Computed values

Calculations on rhombohedral ScMoO2 (10-10) (R-3m, No. 166) (d_slab = 3.5 Å) with LDA (remark: doubtful: it includes the strain energy of another functional's geometry) yield an E_surf of 1.83 J m⁻².

With r2SCAN, we obtain for hexagonal LaZnSi (11-20) (P63/mmc, No. 194) (d_slab = 6.3 Å) an E_surf of 1.35 J m⁻².

With HSE06, we obtain for tetragonal Sc2BiO2 (101) (I4/mmm, No. 139) (d_slab = 3.5 Å) (remark: doubtful: it includes the strain energy of another functional's geometry) an E_surf of 0.79 J m⁻².

With HSE06, we obtain for cubic Ra2SrPtO6 (110) (Fm-3m, No. 225) (d_slab = 9.1 Å) (remark: doubtful: it includes the strain energy of another functional's geometry) an E_surf of 0.72 J m⁻².

Calculations on orthorhombic Sc3CoCu2 (010) (Cmmm, No. 65) (d_slab = 6.7 Å) with PBEsol yield an E_surf of 1.41 J m⁻².

Calculations on the (100) surface of RuIrO4 (I41md) (9.5 Å film) with SevenNet-0 (machine-learned potential) yield an E_surf of 0.99 J m⁻².

With AM05, we obtain for the (001) surface of Cs2AgCl (Cmcm) (19.5 Å film) (remark: doubtful: it includes the strain energy of another functional's geometry) an E_surf of 0.23 J m⁻².

With BEEF-vdW, we obtain for hexagonal Y6GaSn2 (10-10) (P-62m, No. 189) (d_slab = 21.3 Å) (remark: doubtful: it includes the strain energy of another functional's geometry) an E_surf of 1.06 J m⁻².

With PBEsol, we obtain for the (110) surface of Pd4In3Al (P4/mmm) (8.9 Å film) an E_surf of 1.04 J m⁻².

With N12, we obtain for monoclinic La3NOS2 (110) (C2/m, No. 12) (d_slab = 7.8 Å) (remark: doubtful: it includes the strain energy of another functional's geometry) an E_surf of 0.91 J m⁻².

With r2SCAN, we obtain for orthorhombic WPd2 (100) (Immm, No. 71) (d_slab = 6.9 Å) an E_surf of 2.57 J m⁻².

Calculations on the (100) surface of Mg2ZnN2 (C2/m) (13.9 Å film) with MACE-MPA-0 (machine-learned potential) yield an E_surf of 1.47 J m⁻².

Calculations on tetragonal Sc4In2O (001) (I4/mmm, No. 139) (d_slab = 22.6 Å) with HSE06 (remark: doubtful: it includes the strain energy of another functional's geometry) yield an E_surf of 0.78 J m⁻².

Calculations on tetragonal Ba2TeH2 (101) (I4/mmm, No. 139) (d_slab = 12.4 Å) with r2SCAN yield an E_surf of 0.53 J m⁻².

Calculations on hexagonal Mn5Ni (10-10) (P-62m, No. 189) (d_slab = 11.1 Å) with MEAM (force field) yield an E_surf of 1.60 J m⁻².

With r2SCAN+SOC, we obtain for tetragonal LaRuNAs (100) (P4/nmm, No. 129) (d_slab = 6.1 Å) (remark: doubtful: it includes the strain energy of another functional's geometry) an E_surf of 1.47 J m⁻².

Calculations on trigonal CsYCdBr6 (11-20) (P312, No. 149) (d_slab = 10.7 Å) with optB88-vdW (remark: doubtful: it includes the strain energy of another functional's geometry) yield an E_surf of 0.28 J m⁻².

Calculations on orthorhombic Au4CuGa2 (010) (Pbam, No. 55) (d_slab = 12.0 Å) with r2SCAN yield an E_surf of 0.99 J m⁻².

Calculations on orthorhombic YZr2Ga (110) (Cmcm, No. 63) (d_slab = 8.3 Å) with HISS (remark: doubtful: it includes the strain energy of another functional's geometry) yield an E_surf of 1.64 J m⁻².

With r2SCAN, we obtain for cubic Ti3Ir (110) (Fm-3m, No. 225) (d_slab = 4.4 Å) an E_surf of 2.04 J m⁻².

With PET-OMat-S (machine-learned potential), we obtain for the (001) surface of V4CuTe8 (F-43m) (5.4 Å film) an E_surf of 0.29 J m⁻².

Calculations on hexagonal Y2Rh3Si (10-10) (P63/mmc, No. 194) (d_slab = 4.7 Å) with PBEsol yield an E_surf of 1.84 J m⁻².

Calculations on trigonal CdCo2F6 (10-10) (P-31m, No. 162) (d_slab = 9.0 Å) with HSEsol (remark: doubtful: it includes the strain energy of another functional's geometry) yield an E_surf of 0.79 J m⁻².

With N12, we obtain for monoclinic RuFeP4 (110) (P2/m, No. 10) (d_slab = 4.9 Å) (remark: doubtful: it includes the strain energy of another functional's geometry) an E_surf of 0.76 J m⁻².

Calculations on the (110) surface of Fe2Co (I4/mmm) (4.0 Å film) with HSE12s (remark: doubtful: it includes the strain energy of another functional's geometry) yield an E_surf of 2.21 J m⁻².

With r2SCAN+rVV10, we obtain for tetragonal Na2TlPS4 (100) (I-42m, No. 121) (d_slab = 3.5 Å) an E_surf of 0.41 J m⁻².

With PBEsol, we obtain for eta-AuSn4 (100) (Ccce, No. 68) (d_slab = 6.6 Å) an E_surf of 0.55 J m⁻².

Calculations on cubic CoAsTe (001) (P213, No. 198) (d_slab = 8.9 Å) with r2SCAN yield an E_surf of 0.84 J m⁻².

With r2SCAN, we obtain for the (10-10) surface of Ni2InGa2 (P-3m1) (11.0 Å film) an E_surf of 1.56 J m⁻².

Calculations on monoclinic Au8In (100) (C2/m, No. 12) (d_slab = 4.3 Å) with HSE06 (remark: doubtful: it includes the strain energy of another functional's geometry) yield an E_surf of 0.96 J m⁻².

Calculations on tetragonal RuRh3 (100) (I4/mmm, No. 139) (d_slab = 9.4 Å) with PET-OMAD-S (machine-learned potential) yield an E_surf of 2.76 J m⁻².

With MACE-MPA-0 (machine-learned potential), we obtain for trigonal TlNO2 (10-10) (P3121, No. 152) (d_slab = 11.1 Å) an E_surf of 0.08 J m⁻².